orthorhombic Pd4AlSi (Pmc2_1), slab: large by RPBE → adsorption energy of H less that of S by RPBE 0.90 eV
hexagonal Lu3Ni2Ga4 (P-6) by RPBE (remark: +2.06 eV on another face) → adsorption energy of H less that of S by RPBE 1.54 eV